Q: What does HSE06 on r²SCAN geometries give for an O atom (bonded to 2 In, 1 Ga and 1 Zn; 3.49 Å from the defect) at interstitial H (charge +1; as a hydroxyl; nearest metals In at 2.5 Å, Zn at 2.6 Å, Zn at 2.8 Å, Ga at 2.9 Å and Zn at 3.2 Å) in amorphous InGaZnO₄ with a low mass density of 5.53 g cm⁻³ (remark: such values missed their lab check; a learned potential made the glass)?
A: The ¹⁷O NMR quadrupolar coupling parameter C_Q is -2.32 MHz.